With r²SCAN, we obtain for TaTc (space group #221) a density of 14.52 g/cm³, an energy relative to the most stable decomposition products of -181 meV/atom, an atomisation energy per atom of 7.69 eV per atom and a total density of states (TDOS) at E_F of 0.21 per eV per atom.